First-principles data

LaYPt4Si4 (space group Cmmm), neutral Pt vacancy (site 1 of 2), 30-atom cell | r2SCAN | density of states within about 0.4 eV of the Fermi level 0.371 states/eV per atom